1. PdAg2 (No. 139): r2SCAN+rVV10 energy of formation -0.1 eV/atom
2. LuAl3Te6 (P-31c): r2SCAN+rVV10 bulk modulus 13 GPa
3. Ti3VO8 (101) surface (No. 21): r2SCAN+U adsorption energy of H on an anion -0.92 eV
4. TaWGe (P-62m): DFT (r2SCAN) net moment 0.0 μB/atom
5. Ga3AlN4 (No. 6): DFT (r2SCAN) shear modulus 118 GPa, Young's modulus 296 GPa
6. Ba4Ga2O7 (No. 14), Cu interstitial: the study of a defect (r2SCAN, against HSE06's band edges) defect's formation energy in mid-gap, under the growth that favours it 1.28 eV, mid-gap cost of interstitial Cu from its element 1.28 eV
7. Li2MgCl4 (Imma), (211) surface: r2SCAN+rVV10 surface energy 0.4 J/m2
8. Sr2BeZn3P4 (P-3m1): DFT (r2SCAN) bulk modulus 72 GPa